Computed values

Compound	System	Theory	Remark	Quadrupole coupling C_Q of ¹⁷O [MHz]
amorphous In-Ga oxide (In:Ga = 3:1)	O atom (bonded to 4 In at 2.15 to 2.20 Å), defect-free, quenched sample 8	HSE06 on r²SCAN geometries	such values missed their lab check; a learned potential made the glass	1.29